Computed values

We ran r2SCAN+rVV10//rev-vdW-DF2 on the reaction SiHI2* → SiI2* + H* on Si-terminated IrSi(011) (axes b < a < c) (remark: the same calculation in rev-vdW-DF2 missed its lab check) and found that its forward barrier Ea,fwd, referenced to the adsorbed reactant is 0.51 eV. When the SiF3I(a) → SiF2I(a) + F(a) step on the C49-TiSi2(021) slab terminated by Si (bulk cell with a < c < b) is calculated with rev-vdW-DF2 (remark: this method missed its lab check; the path may rise further; only an estimate, as no saddle converged), the forward barrier Ea,fwd, referenced to the adsorbed reactant is 0.30 eV and the transition-state energy relative to the gas-phase reactant is 0.00 eV. We ran RPBE//rev-vdW-DF2 on the reaction CNC(CH2)NC* → CH2CNC* + CN* on Co(0001) and found that its forward barrier Ea,fwd, referenced to the adsorbed reactant is 1.76 eV. When the reaction Ti(NH)Cl4* → TiCl4* + NH* on N/Ti-terminated TiN(100) is calculated with r2SCAN+rVV10//rev-vdW-DF2 (remark: the same calculation in rev-vdW-DF2 missed its lab check; the barrier may be too low, as DFT didn't follow the whole path), the forward barrier Ea,fwd, referenced to the adsorbed reactant is 2.13 eV. We ran rev-vdW-DF2 on bond scission in Mo(NH2)(HF)* to give Mo(NH2)* and HF* on a β-Mo2N(001) slab terminated by Mo and N atoms (remark: this method missed its lab check; only an estimate, as no saddle converged) and found that its forward barrier Ea,fwd, referenced to the adsorbed reactant is 0.28 eV. When CNH(ads) → NH(ads) + C(ads) on θ-CuAl2(001) with Al termination is calculated with optB88-vdW//rev-vdW-DF2 (remark: the same calculation in rev-vdW-DF2 missed its lab check), the forward barrier Ea,fwd, referenced to the adsorbed reactant is 0.93 eV. When the reaction NiCp(NO)* → Ni(cyclo[CCHCHCHCH])(NO)* + H* on Si-terminated NiSi2(111) is calculated with RPBE//rev-vdW-DF2 (remark: the barrier may be too low, as DFT didn't follow the whole path), the forward barrier Ea,fwd, referenced to the adsorbed reactant is 1.41 eV and the transition-state energy relative to the gas-phase reactant is 1.22 eV. We ran rev-vdW-DF2 on the reaction NH2NH* → NHNH* + H* on Cu(111) (remark: this method missed its lab check) and found that its forward barrier Ea,fwd, referenced to the adsorbed reactant is 1.51 eV. We ran rev-vdW-DF2 on H loss from cyclo[C(CCH)CHCHCHCHCH]* to the surface, giving cyclo[C(CCH)CCHCHCHCH]* + H*, on Mo(110) (remark: this method missed its lab check) and found that its forward barrier Ea,fwd, referenced to the adsorbed reactant is 1.01 eV and its transition-state energy relative to the gas-phase reactant is -4.58 eV. We ran optB88-vdW//rev-vdW-DF2 on the breakup of surface-bound CNH2 into adsorbed NH2 and a C adatom on the aluminum-terminated (110) face of gamma-phase TiAl (remark: the same calculation in rev-vdW-DF2 missed its lab check) and found that its forward barrier Ea,fwd, referenced to the adsorbed reactant is 0.60 eV. We ran optB88-vdW//rev-vdW-DF2 on BHN(C(CH3)(NCH3))(CH3)* → Me-amd* + BH* on the Ru(10-15) surface (Me-amd: N,N'-dimethylacetamidinate) (remark: the same calculation in rev-vdW-DF2 missed its lab check; a bond is so stretched that an adsorbate may be little more than its pieces; the barrier may be far too high, as the path may not begin at the reactant's lowest pose) and found that its forward barrier Ea,fwd, referenced to the adsorbed reactant is 0.61 eV. When *AlBr2Cl → *AlBr2 + *Cl on the Al/Sc-terminated Al3Sc(111) facet is calculated with optB88-vdW//rev-vdW-DF2 (remark: the same calculation in rev-vdW-DF2 missed its lab check), the forward barrier Ea,fwd, referenced to the adsorbed reactant is 0.21 eV and the transition-state energy relative to the gas-phase reactant is -1.82 eV. When *SiH3N(CH3)2 → *SiH2N(CH3)2 + *H on the Co/Si-terminated CoSi(100) facet is calculated with RPBE//rev-vdW-DF2 (remark: it probably has a faster way to split), the forward barrier Ea,fwd, referenced to the adsorbed reactant is 0.08 eV and the transition-state energy relative to the gas-phase reactant is -0.73 eV. We ran rev-vdW-DF2 on the reaction Al(iPr-amd)* → Al* + iPr-amd* on Al/Co-terminated CoAl(110) (iPr-amd: N,N'-diisopropylacetamidinate) (remark: this method missed its lab check; the program warned about an electronic state; DFT didn't follow the whole path) and found that its forward barrier Ea,fwd, referenced to the adsorbed reactant is 1.99 eV. When the reaction CH3N(CH)NH* → CH3N(CH)N* + H* on Pt(111) is calculated with RPBE//rev-vdW-DF2, the forward barrier Ea,fwd, referenced to the adsorbed reactant is 0.89 eV. When the conversion of surface-bound AlH(N(CH3)2) to surface-bound Al(N(CH3)2) plus one H adatom on the aluminum/iridium-terminated (110) face of IrAl is calculated with r2SCAN+rVV10//rev-vdW-DF2 (remark: the same calculation in rev-vdW-DF2 missed its lab check; a bond is so stretched that an adsorbate may be little more than its pieces), the forward barrier Ea,fwd, referenced to the adsorbed reactant is 0.17 eV. We ran RPBE//rev-vdW-DF2 on the reaction hfac* → CF3C(O)CC(CF3)O* + H* on Ir(211) (hfac: hexafluoroacetylacetonate) and found that its forward barrier Ea,fwd, referenced to the adsorbed reactant is 0.68 eV. We ran RPBE//rev-vdW-DF2 on H atom transfer from adsorbed CH3CCH to the Al-terminated RuAl(100) surface, leaving CH3CC* (remark: the program warned about an electronic state) and found that its forward barrier Ea,fwd, referenced to the adsorbed reactant is 1.15 eV. When the reaction Ti(N(CH3)2)* → Ti(CH3NCH2)* + H* on Al-terminated Al3Ti(110) is calculated with optB88-vdW//rev-vdW-DF2 (remark: the same calculation in rev-vdW-DF2 missed its lab check; the program warned about an electronic state; the barrier may be too low, as DFT didn't follow the whole path), the forward barrier Ea,fwd, referenced to the adsorbed reactant is 0.59 eV. We ran r2SCAN+rVV10//rev-vdW-DF2 on the reaction Al(dmap)(CH3)2* → Al(CH3)2* + dmap* on Al/Ni-terminated NiAl(110) (dmap: 1-dimethylamino-2-propoxide) (remark: the same calculation in rev-vdW-DF2 missed its lab check; DFT didn't follow the whole path) and found that its forward barrier Ea,fwd, referenced to the adsorbed reactant is 1.27 eV and its transition-state energy relative to the gas-phase reactant is -0.27 eV. We ran optB88-vdW//rev-vdW-DF2 on SiHF_ad → SiH_ad + F_ad on PtSi (011) (Si-terminated, axes b < a < c) (remark: the same calculation in rev-vdW-DF2 missed its lab check) and found that its forward barrier Ea,fwd, referenced to the adsorbed reactant is 0.66 eV. We ran r2SCAN+rVV10//rev-vdW-DF2 on the reaction NbBr5* → NbBr4* + Br* on Si-terminated NbSi2(10-12) (remark: the same calculation in rev-vdW-DF2 missed its lab check; it probably has a faster way to split) and found that its forward barrier Ea,fwd, referenced to the adsorbed reactant is 0.11 eV and its transition-state energy relative to the gas-phase reactant is -2.86 eV. When the dissociation of adsorbed AlCl2 into adsorbed AlCl and Cl on W(110) is calculated with RPBE//rev-vdW-DF2 (remark: a pose with a barely broken bond is lower; the top lies below the separated reactants or products), the forward barrier Ea,fwd, referenced to the adsorbed reactant is -0.21 eV. When the reaction Ta((CH3)3CN)* → TaN* + CH3C(CH3)CH3* on N-terminated ε-TaN(10-11) is calculated with RPBE//rev-vdW-DF2 (remark: a lower path, on which other bonds change too, may exist; the barrier may be too low, as DFT didn't follow the whole path), the forward barrier Ea,fwd, referenced to the adsorbed reactant is 0.96 eV.